DFT results

PBE0-D3(BJ)//ωB97X-D3(BJ) gives the OsF + F⁺ + 2e⁻ channel in the electron ionization of gas-phase OsF2 (remark: not checked against measurements; includes a large, rough spin-orbit shift) a thermochemical threshold energy at 0 K of 22.66 eV. DFT (r2SCAN) predicts that a suspended (110)-oriented film, 0.63 nm in thickness, of RhAl in Pm-3m, no. 221 (3 atomic planes, ordered array of 8 O adatoms per nm² on the upper surface) has a relaxed interlayer spacing (layers 1 and 2 from the top) of 2.160 Å and a relaxed interlayer spacing (layers 2 and 3 from the top) of 2.061 Å. harmonic transition-state theory on r²SCAN+rVV10//rev-vdW-DF2 predicts that the surface reaction SiClCH3(a) → CH3(a) + SiCl(a) on Si-terminated MnP-structured RhSi(011) (axes b < a < c) (remark: the same calculation in rev-vdW-DF2 missed its lab check on barriers) has a log10 of the forward rate constant in s⁻¹ (200 °C) of 2.7, a log10 of the forward rate constant in s⁻¹ (300 °C) of 4.5, a log10 of the forward rate constant in s⁻¹ (400 °C) of 5.8 and a log10 of the backward rate constant in s⁻¹ (300 °C, per site at unit coverages) of 5.0. r²SCAN+rVV10 predicts that an isolated slab with 6 metal-atom layers built from bulk P42/nmc Hf0.5Zr0.5O2 in the (110) orientation (indexed using lattice parameters 3.6, 3.6 and 5.2 Å, alternating planes of hafnium and zirconium, uptake of 2 HF per 26 Å² cell on each face) (remark: not checked against measurements) has an energy of the crystal that it was cut from relative to the bulk monoclinic (P21/c) phase of 94.9 meV per cation. PBEsol on r²SCAN+rVV10 geometries gives an interstitial O at the 180° domain wall on (010) in polar orthorhombic (Pca21) Hf0.5Zr0.5O2 (wall: locally Pbca with tetragonal pattern reversed and polar layers in register, cation order: alternating planes along c, charge: -2, defect position: (0, 0, 0.5) in nonpolar parent cell, wall area per defect: 53 Å²) (remark: not checked against measurements; the defect partly reverses its neighbours; the defect changes its form as the wall passes; uncorrected for its images' field, which can attract the wall) a size of its energy difference between the two domains of 0.000 eV. PBE0-D3(BJ) predicts that the gas-phase reaction CoHCl → Co + HCl has a magnitude of the transition state's imaginary frequency of 78 cm-1, a Co-H distance in the transition state (breaking bond) of 1.880 Å, a Co-Cl distance in the transition state (breaking bond) of 2.930 Å and a Cl-H distance in the transition state (forming bond) of 1.356 Å. optB88-vdW//r²SCAN+rVV10 gives the reaction Ru(tmm)(CO)3 → C7H5O3Ru* + H* (by C-H scission; Ru(tmm)(CO)3 = tricarbonyl(trimethylenemethane)ruthenium) at a full inhibitor layer of (dimethylamino)trimethylsilane (bound by SiMe3(NMe2) → SiC5H14N* + ½ H2; 2.0 per nm²), less one molecule per cell, on bare Co(0001) (1.47 nm² cell) (remark: not checked against measurements; no path to this product was searched) a reaction energy (from the separated reactants to the adsorbed products) of -2.73 eV. r²SCAN+rVV10 predicts that HfCl4 on fluorinated rutile TiO2(110) (5.2 terminal F and 5.2 bridging F per nm²) (molecularly adsorbed at 0.87 per nm²) (remark: the surface is metastable, as it has a lower form) has a deformation energy of the surface of 2.01 eV, a deformation energy of the adsorbate of 1.60 eV, an interaction energy of the deformed adsorbate and surface of -4.33 eV, a nonlocal dispersion term of the adsorption energy of -0.48 eV, a zero-point energy change on adsorption of 0.03 eV and a highest harmonic wavenumber of the adsorbate of 387 cm-1. ωB97X-D3(BJ) gives gaseous Si2H6 (name: disilane) a Si-H distance (center to ligand) of 1.485 Å, a Si-Si distance of 2.331 Å, a H-Si-H angle (at the central atom) of 109 degrees and a H-Si-Si angle (at the central atom) of 110 degrees. binary-encounter-Bethe (BEB) theory on Hartree-Fock orbitals with an ωB97M-V threshold gives gaseous GaHF2 (name: difluorohydridogallium) (remark: not checked against measurements) a total electron-impact ionization cross section at 200 eV of 4.51 Å², a total electron-impact ionization cross section at 500 eV of 3.12 Å² and a total electron-impact ionization cross section at 1000 eV of 2.05 Å². hybrid DFT (HSE06) predicts that Ga on Si's site in β-Si3N4 in P63/m (in its lowest form at each charge) (remark: the supercell may bias an open shell's anisotropy; not checked against measurements) has a slope of the formation energy with tensile biaxial strain in the (001) plane (charge 0) of -219 meV/%, a slope of the formation energy with tensile strain under uniaxial stress along [100] (charge 0, minimum over orientations) of -79 meV/% and a slope of the formation energy with tensile strain under uniaxial stress along [100] (charge 0, maximum over orientations) of -34 meV/%. hybrid DFT (HSE06) predicts that an O vacancy near the interface of ZrO2/SiO2 on the Si(001) substrate (2.2 Å into the amorphous SiO2 from interface 1, the upper (001) face of Si against SiO2, at a site bonded to 2 Si, Fermi level at the VBM of Si, against O2 molecules) (remark: one site in one model; not converged with the cell's size; not checked against measurements) has a formation energy (charge +2) of 7.25 eV and a formation energy (charge +1) of 6.42 eV.